Calculated properties

Calculations on the (0 1 1) face of ThTcGaH2 in Cmcm with r²SCAN yield an E_vac − E_F of 3.82 eV.
With r²SCAN, we obtain for the (110) surface of Ru2ZrAl in Fm-3m an E_vac − E_F of 4.39 eV.
Calculations on the (1 0 0) face of Nb4SiSeS3 in I4/mcm with r²SCAN yield an E_vac − E_F of 5.53 eV.
Calculations on the (1 3 1) face of YThSi2 in Cmcm with r²SCAN yield an E_vac − E_F of 3.53 eV.
With r²SCAN, we obtain for the (1 0 1) face of FeCoSi in Pnma an E_vac − E_F of 4.62 eV.
With r²SCAN+rVV10, we obtain for the (1 1 1) face of ordered InTe0.75Se0.25 in P2/c an E_vac − E_F of 4.39 eV.
With r²SCAN+rVV10, we obtain for the (3 3 1) face of RhPtAs in Fm-3m an E_vac − E_F of 4.88 eV.
Calculations on the (0 1 1) face of Mn2C in Pnnm with r²SCAN yield an E_vac − E_F of 3.55 eV.
Calculations on the (3 1 0) face of Co7Al3 in C2/m with r²SCAN yield an E_vac − E_F of 4.70 eV.
Calculations on the (0 0 1) face of ordered Fe2Ga0.5Al2.5 in Pmmm with r²SCAN yield an E_vac − E_F of 4.30 eV.
With r²SCAN, we obtain for the (1 0 0) face of Al3GeP2 in I-4m2 an E_vac − E_F of 4.75 eV.
With r²SCAN, we obtain for the (3 1 0) face of Ti4WC5 in I4/m an E_vac − E_F of 3.93 eV.